Al5CuTe8 (space group F-43m) was studied in r²SCAN+rVV10, where its calculated band gap equals 0.53 eV.

Within HSE, Be3YAs3 (space group R-3) is found to have a calculated band gap of 0.73 eV.

Within r²SCAN+rVV10, CdNa6Br6Cl2 (space group Fm-3m) is found to have a formation energy of -1.73 eV/atom.

C18H16Cl2N2O10 (space group P-1) was studied in r²SCAN+rVV10 shifted to the HSE06 gap, where its refractive index at 589 nm (at 17° from a) equals 1.54, its refractive index at 589 nm (at 42° from c) equals 1.88 and its refractive index at 589 nm (at 19° from b) equals 1.95.

MnRhIr6 (space group P4/mmm) was studied in r²SCAN+SOC, where its magnetic anisotropy constant equals -7.38 MJ/m³ and its magnetic anisotropy energy equals -5.2 meV per magnetic atom.

Rh2MnMg (space group P4/mmm) was studied in r²SCAN (remark: metallic, and in good metals electrons carry most of the heat), where its bulk over shear modulus equals 1.93, its longitudinal sound speed equals 5.55 km/s, its transverse sound speed equals 3.07 km/s, its mean sound speed equals 3.42 km/s, its Debye temperature equals 421 K and its minimum lattice thermal conductivity equals 1.1 W/(m K).

Mn5Ba6O15 (space group R32) was studied in r²SCAN+U, where its electrons per atom (filled shells, Ba 5p) equals 5.9, its band centre from the valence band top (filled shells, Ba 5p) equals -11.61 eV, its electrons per atom (filled shells, Mn 3d) equals 4.9, its band centre from the valence band top (filled shells, Mn 3d) equals -4.04 eV, its electrons per atom (filled shells, O 2p) equals 5.1 and its band centre from the valence band top (filled shells, O 2p) equals -2.98 eV.

N2H8TiF5 (space group Pnma) was studied in HSE, where its sizes of the largest moments within atomic spheres (Ti) equals 0.69 μB.

Within r²SCAN, Au5Cu3 (space group P4/mmm) is found to have an absorption of a small sphere in water (400 to 700 nm) of 29 μm²/μm³ and an absorption of a small sphere in water (700 to 1350 nm) of 1.4 μm²/μm³.

Within HSE, C8H5NO5 (space group P21/c) is found to have a calculated least direct gap of 3.06 eV and a calculated band gap with spin-orbit coupling of 3.04 eV.

Co2Y2Si (space group C2/c) was studied in r²SCAN, where its mean Bader basin volume (Y) equals 15.5 Å³, its mean Bader basin volume (Co) equals 18.2 Å³ and its mean Bader basin volume (Si) equals 21.3 Å³.

Mo3Te4Se2 (space group P-6m2) was studied in r²SCAN+rVV10, where its hole mass (in the ab plane) equals 0.87 m_e and its hole mass (along c) equals 26 m_e.

Within r²SCAN, ZrAg2SrF8 (space group Pmmm) is found to have a shear modulus of 23.3 GPa, a Young's modulus of 63.3 GPa, a Poisson ratio of 0.36, a density of 5.18 g/cm³, a hydrostatic bulk modulus of 72.0 GPa and a universal anisotropy index of 0.77.

NiFe2Cr (space group Cmm2) was studied in r²SCAN, where its interband ε2 (3 eV) equals 21 and its interband ε2 (5 eV) equals 6.8.

Zn2NiAc (space group Cmcm) was studied in r²SCAN, where its resistivity times mean free path along worst axis equals 27.6 ×10⁻¹⁶ Ω m².

Within HSE, C32H30O8S2 (space group P-1) is found to have a calculated band gap of 1.15 eV.

NbTaCu6Se8 (space group F-43m) was studied in r²SCAN, where its elastic constant (C11) equals 81.3 GPa, its elastic constant (C12) equals 16.4 GPa and its elastic constant (C44) equals 20.5 GPa.

Pt2MnLa (space group R-3m) was studied in r²SCAN, where its colour CIELAB (L*) equals 76, its colour CIELAB (a*) equals 1, its colour CIELAB (b*) equals 0.00 and its colour CIELAB (C*) equals 2.

Within r²SCAN, WMo6Cr (space group P4/mmm) is found to have a magnetic moment of 0.05 μB/atom.

Within HSE, Mn2Ag3Br8 (space group C2/m) is found to have a sizes of the largest moments within atomic spheres (Mn) of 4.39 μB and a sizes of the largest moments within atomic spheres (Ag) of 0.26 μB.

SrCuSb (space group I41md) was studied in r²SCAN+rVV10, where its electrons per atom (filled shells, Cu 3d) equals 9.8, its band centre from the Fermi level (filled shells, Cu 3d) equals -3.06 eV, its electrons per atom (filled shells, Sb 5s) equals 1.7, its band centre from the Fermi level (filled shells, Sb 5s) equals -9.59 eV, its electrons per atom (filled shells, Sb 5p) equals 4.6 and its band centre from the Fermi level (filled shells, Sb 5p) equals -2.58 eV.

Within r²SCAN, B2 ThSe is found to have a mean Bader charge (Th) of 1.27 e and a mean Bader charge (Se) of -1.27 e.

PtNi2Se4 (space group Fd-3m) was studied in r²SCAN, where its plasma frequency equals 3.92 eV, its rms Fermi velocity equals 4.82 ×10⁵ m/s and its resistivity times mean free path equals 16.1 ×10⁻¹⁶ Ω m².

Within r²SCAN, ZnNiSc2 (space group P4/mmm) is found to have a field gradient Vzz (Sc) of 0.72 ×10²¹ V/m², a field gradient's asymmetry (Sc) of 0.09, a quadrupole coupling size (Sc) of 3.85 MHz, a highest NQR line (Sc) of 0.824 MHz, a field gradient Vzz (Ni) of 0.98 ×10²¹ V/m² and a field gradient's asymmetry (Ni) of 0.00.

Within r²SCAN+U+rVV10, CoBr2 (space group P-3m1) is found to have a gap slope with pressure of -34.6 meV/GPa, a calculated gap slope with log volume of 0.75 eV, a calculated least direct gap slope with log volume of 0.82 eV, a log moment slope with log volume of 0.04 and a hydrostatic bulk modulus of 21.6 GPa. In experiments on it, the bulk modulus is 24.9 GPa.

Within r²SCAN, Sn3Zn4AuSr2 (space group P-4m2) is found to have a permittivity at 633 nm (ε1) of 9.0 and a permittivity at 633 nm (ε2) of 24.

Pd6GeAs2 (space group P-62m) was studied in r²SCAN, where its width of hyperbolic range equals 0.00 eV and its mean interband ε2 from 800 to 2500 nm equals 32.

Within r²SCAN+U+rVV10, CrCo2RbCl8 (space group R-3) is found to have an effective density of valence states at 300 K of 5.1e+20 per cm³, a distance to the next valence band of its spin of 0.00 eV and a distance to the valence top of the other spin of 0.08 eV.

Within HSE, PtLiBr4 (space group P21/c) is found to have a calculated least direct gap of 1.67 eV.

Within r²SCAN+U, V2O3F3 (space group P1) is found to have a volume of 12.4 Å³/atom.

Within r²SCAN, Ti2MnIr2AuAl2 (space group P-4m2) is found to have a formation energy of -0.73 eV/atom.

Within r²SCAN+rVV10, InCl (space group Cmcm) is found to have a quadrupole coupling size (Cl) of 1.79 MHz and a highest NQR line (Cl) of 0.962 MHz.